Computed values

r²SCAN predicts that Ca2NiRhN2 (Pmmm) has an electric field gradient Vzz at Ca of 1.99 ×10²¹ V/m², a quadrupole asymmetry parameter for calcium of 0.59, a Ca quadrupolar coupling magnitude of 1.96 MHz, a highest Ca NQR frequency of 0.406 MHz, an electric field gradient Vzz at Ni of -2.37 ×10²¹ V/m² and a quadrupole asymmetry parameter for nickel of 0.28.